Simulation summary

With vdW-DF3-opt2, we obtain for LuS₂ [#129] a net magnetic moment μ of 0.0 Bohr magnetons per atom.